First-principles data

| Crystal | Space group | Method | Calculated energy gap [eV] |
|---|---|---|---|
| GaAl₂As₂Bi | I4̄m2 | r²SCAN | 0.70 |